Simulation summary

compound & symmetry & system & method & remark & result \\
\hline
Zr3ON & R3c & - & HSE06 & - & computed E_gap 0.00 eV \\
Ba2NiTe4O10Cl2 & P-1 & neutral Te vacancy (3-fold site), 38-atom cell, from the pure elements & HSE06 & doubtful & formation enthalpy 7.46 eV \\
delta3-MoN & - & substitutional Ge on the Mo site (GeMo) (site 1 of 2), 1 out of 16 & r²SCAN-L & - & density of states N(E) averaged over approximately E_F ± 0.4 eV 0.468 states/eV per atom \\
Tl2HgSiTe4 & I-42m & neutral vacant Hg site (VHg), periodic cell with 32 atoms & HSE06 & doubtful: a hybrid seldom loses a moment, so this one has probably kept a false state from its start & computed largest gap near E_F 0.818 eV; total magnetization of the cell 0.000 Bohr magnetons; maximum local spin moment 0.000 Bohr magnetons \\